AuKRbAs [P2₁/m, monoclinic] / HSE06 / electron effective mass 0.34 mₑ
SnHfO₄ [Cmmm, orthorhombic], ε_biax = +1% in the (001) plane, all other strains zero / r2SCAN / strain energy per atom 3.136 meV per atom / half-trace of the in-plane stress tensor (compression negative) 4.446 GPa
HfNH [F-43m, cubic] / B1WC / calculated bandgap energy 3.01 eV
Al₅Ru [Pmmm, orthorhombic] / MACE-MPA-0 (machine-learned potential) / volume per atom 15.1 A^3/atom
Mg2ZnN2 [I4/mmm], -1% uniaxial strain along [100] / HSE06 / calculated Eg (direct) 1.302 eV
AlGa₂As₃ [I-4m2, tetragonal], (001)-plane biaxial strain: +1% / N12 / volume per atom 22.7 A^3/atom
Al₆RhNi₃Nb₂ [I4mm, tetragonal], P = 10 GPa / r2SCAN / change in cell volume -5.099 %
Sc2N [P63mc], +2.4% biaxial strain in the (11-20) plane / PBEsol / lowest q = 0 optical phonon frequency ν_opt (minus sign if imaginary) 44.81 cm-1
GeGa₂O₄ [Ama2, orthorhombic], (010)-plane biaxial strain: +1% / r2SCAN / volume per atom 14.9 A^3/atom
Al₂FeMnYC [Pmmm, orthorhombic] / PBEsol / magnetization M 0.13 Bohr magnetons per atom
MgZnGeSeS3 [P1] / r2SCAN / calculated bandgap energy 2.54 eV
As₄Se₃ [R-3m, rhombohedral], P = 1.5 GPa / LDA / lowest q = 0 optical phonon frequency ν_opt (minus sign if imaginary) 51.84 cm-1